Simulation summary

We ran r²SCAN on Sc4Sb2AsSe (space group P2/m) and found that its R(450 nm) is 41 %, its R(550 nm) is 38 %, its R(633 nm) is 37 % and its R(650 nm) is 38 %.
We ran r²SCAN on Ag2CdIn2 (space group C2/m) and found that its R(450 nm) is 80 %, its R(550 nm) is 79 %, its R(633 nm) is 75 % and its R(650 nm) is 74 %.
When TiNi4Ga3 (space group P4/mmm) is calculated with r²SCAN, the R(450 nm) is 54 %, the R(550 nm) is 52 %, the R(633 nm) is 47 % and the R(650 nm) is 47 %.
When Y2ScTe3 (space group Immm) is calculated with r2SCAN+rVV10, the R(450 nm) is 17 %, the R(550 nm) is 15 %, the R(633 nm) is 45 % and the R(650 nm) is 49 %.
When La3Sc7Pt4 (space group C2/m) is calculated with r²SCAN, the R(450 nm) is 48 %, the R(550 nm) is 55 %, the R(633 nm) is 57 % and the R(650 nm) is 58 %.
When MgPd9Bi2 (space group P4/mmm) is calculated with r²SCAN, the R(450 nm) is 65 %, the R(550 nm) is 66 %, the R(633 nm) is 64 % and the R(650 nm) is 64 %.
We ran r²SCAN on La2Mn3Cu9As7 (space group P-6) and found that its R(450 nm) is 50 %, its R(550 nm) is 53 %, its R(633 nm) is 52 % and its R(650 nm) is 52 %.
When YScZn2 (space group Fm-3m) is calculated with r²SCAN, the R(450 nm) is 44 %, the R(550 nm) is 45 %, the R(633 nm) is 53 % and the R(650 nm) is 54 %.
We ran r²SCAN on Pd7In (space group I4/mmm) and found that its R(450 nm) is 61 %, its R(550 nm) is 64 %, its R(633 nm) is 68 % and its R(650 nm) is 69 %.
When Pd4Cu5Ge (space group P-1) is calculated with r²SCAN, the R(450 nm) is 55 %, the R(550 nm) is 62 %, the R(633 nm) is 65 % and the R(650 nm) is 65 %.
We ran r²SCAN on AgAuF (space group P3m1) and found that its R(450 nm) is 31 %, its R(550 nm) is 33 %, its R(633 nm) is 33 % and its R(650 nm) is 32 %.
When C16H8Br4I3S12 (space group P-1) is calculated with r2SCAN+rVV10, the R(450 nm) is 17 %, the R(550 nm) is 22 %, the R(633 nm) is 17 % and the R(650 nm) is 16 %.